Computed values

Task: estimate the vdW-DF-cx result for the (010) Ir5Pt surface (Cmmm) (film 11.6 angstroms in thickness) (remark: doubtful: it includes the strain energy of another functional's geometry).
Answer: E_surf 4.09 J/m²

Task: estimate the HSE result for the (010) In2GaAl2As5 surface (Imm2) (film 4.1 angstroms in thickness).
Answer: E_surf 0.53 J/m²

Q: What does r2SCAN+SOC give for the (10-10) Ca2Pd6Ge3 surface (P-62m) (film 6.3 angstroms in thickness) (remark: doubtful: it includes the strain energy of another functional's geometry)?
A: The E_surf is 1.06 J/m².

Q: What does r2SCAN+SOC give for the (010) surface of PtAu5 (Cmmm) (11.9 Å film)?
A: The E_surf is 1.17 J/m².

Q: What does GGA-PBEsol give for the (110) CaSc4Zn5 surface (P4/mmm) (film 7.1 angstroms in thickness)?
A: The E_surf is 1.27 J/m².

Q: What does GGA-PBEsol give for the (100) TiFe2Al5 surface (I4/mmm) (film 5.9 angstroms in thickness)?
A: The E_surf is 2.10 J/m².

Q: What does GGA-PBEsol give for the (11-20) surface of BaGaSnH (P3m1) (11.3 Å film)?
A: The E_surf is 0.74 J/m².

Q: What does HSE give for the (10-10) Mg3RhAl3Si2 surface (P-62m) (film 17.4 angstroms in thickness) (remark: doubtful: it includes the strain energy of another functional's geometry)?
A: The E_surf is 1.00 J/m².